We ran DFT-r2SCAN on MoBe22 in Fd-3m and found that its density ρ is 2.53 g/cm³, its energy above the convex hull of competing phases is 21 meV per atom, its cohesive energy is 3.93 eV atom⁻¹ and its N(E_F) is 0.15 per eV per atom. When MoBe22 (Fd-3m) is measured, the density is 2.485 g/cm³ (X-ray density).

When YbZnF4 in I41/a is calculated with DFT-r2SCAN, the density ρ is 6.59 g/cm³, the energy above the convex hull of competing phases is 80 meV per atom and the cohesive energy is 4.48 eV atom⁻¹.

We ran DFT-r2SCAN on tetragonal SrIn4 in I4/mmm and found that its density ρ is 6.22 g/cm³, its energy above the convex hull of competing phases is -12 meV per atom, its cohesive energy is 2.69 eV atom⁻¹ and its N(E_F) is 0.18 per eV per atom.

We ran DFT-r2SCAN on rhombohedral Zr2Re3Fe in R-3m and found that its density ρ is 13.10 g/cm³, its energy above the convex hull of competing phases is -8 meV per atom, its cohesive energy is 6.81 eV atom⁻¹ and its N(E_F) is 0.56 per eV per atom.

We ran DFT-r2SCAN on LaY2GaO6 in P21 and found that its density ρ is 5.57 g/cm³, its energy above the convex hull of competing phases is 29 meV per atom and its cohesive energy is 6.60 eV atom⁻¹.

When orthorhombic Cr3MnSi2B4 in Pmm2 is calculated with DFT-PBE, the density ρ is 5.81 g/cm³, the energy above the convex hull of competing phases is 64 meV per atom, the cohesive energy is 5.43 eV atom⁻¹ and the N(E_F) is 0.46 per eV per atom.

When rhombohedral Ba2Pt in R-3m is calculated with r²SCAN+rVV10, the density ρ is 5.86 g/cm³, the energy above the convex hull of competing phases is -19 meV per atom, the cohesive energy is 4.19 eV atom⁻¹ and the N(E_F) is 0.44 per eV per atom.

When NiMnTeO6 in P42nm is calculated with DFT-r2SCAN, the density ρ is 6.09 g/cm³ and the cohesive energy is 4.46 eV atom⁻¹.